Q: What does r2SCAN+rVV10 give for PbS3 (P21/m)?
A: The calculated E_gap is 0.82 eV.

Task: estimate the r²SCAN result for BaSr4Au2O8 (#139).
Answer: calculated E_gap 1.79 eV

Q: What does HSEsol give for Pb7CdSn8Te16 (#8) (treated as non-magnetic)?
A: The calculated E_gap is 0.08 eV.

Task: estimate the HSE result for Mg3ZnSe4 (#31).
Answer: calculated E_gap 3.34 eV

Task: estimate the HSE06 with spin-orbit coupling result for YSbS3 (#14).
Answer: calculated E_gap 1.87 eV

Task: estimate the HSE result for TiO2 (Fd-3m).
Answer: calculated E_gap 4.94 eV
In the lab, TiO2 (phase not stated) shows a band gap of 3.22 eV.

Q: What does r²SCAN give for ScNi3Pt4 (#139)?
A: The calculated E_gap is 0.00 eV.

Task: estimate the HSE06 with spin-orbit coupling result for InSiSe3 (#148).
Answer: calculated E_gap 1.73 eV

Q: What does r²SCAN give for NiVTe2 (#164) (treated as non-magnetic)?
A: The calculated E_gap is 0.00 eV.

Task: estimate the r²SCAN result for defect chalcopyrite zinc gallium telluride.
Answer: calculated E_gap 1.49 eV
When ZnGa2Te4 (I-4) is measured, the band gap is 1.35 eV (defect chalcopyrite, 298 K, structure assignment uncertain).

Task: estimate the r²SCAN result for CuAl3As2Se2 (#115).
Answer: calculated E_gap 1.40 eV

Q: What does HSEsol give for tetraindium tritelluride (#58)?
A: The calculated E_gap is 0.50 eV.
In experiments on it, the band gap is 0.48 eV (In4Se3 type, orthorhombic, direct).